Simulation summary

At the r2SCAN-D4//ωB97X-D3(BJ) level, the gas-phase dissociation Ti(OMe)3(OSiMe3) → Ti(OMe)2(OSiMe3) + OCH3 (remark: not checked against measurements) shows a bond cleavage energy at 0 K of 4.11 eV.